Calculated properties

HSE06 gives BiRuS (P21/c) a theoretical band gap of 1.0 eV.
r2SCAN+rVV10 gives As1 La2 Ni1 (No. 63) a theoretical band gap of 0.0 eV.
HSE06 gives barium monoferrite (No. 182) a theoretical band gap of 4.6 eV.
HSE06 gives As1 F5 O1 Tl2 (No. 107) a theoretical band gap of 4.5 eV.
HSE06 predicts that Al1 Co1 Li4 O6 (No. 5) has a theoretical band gap of 2.1 eV.
HSE06 predicts that Co1 O10 P2 Ti2 (No. 14) has a theoretical band gap of 4.0 eV.
HSE06 predicts that As1 Ba2 Cd1 P1 (No. 36) has a theoretical band gap of 1.3 eV.
HSE06 predicts that Cm(CN2)Cl (P21/m) has a theoretical band gap of 4.7 eV.
HSE06 gives Ca2 Ge1 Mg2 Si1 (No. 99) a theoretical band gap of 0.5 eV.
HSE06 predicts that Ag3Cr2O8 (Cmce) has a theoretical band gap of 0.0 eV.
r2SCAN gives Mg2Hf2Ti (I4/mmm) a theoretical band gap of 0.0 eV.
HSE06 gives Ca1 Co4 O8 (No. 12) a theoretical band gap of 2.4 eV.
HSE06 predicts that Cr1 Cs1 Cu1 Se2 Te1 (No. 11) has a theoretical band gap of 0.0 eV.
HSE06 predicts that B2 Ba2 O6 Sr1 (No. 166) has a theoretical band gap of 5.2 eV.
r2SCAN predicts that F8 K2 Zn3 (No. 12) has a theoretical band gap of 5.0 eV.
HSE06 predicts that As2 Ba1 Na3 P1 Sr2 (No. 38) has a theoretical band gap of 1.8 eV.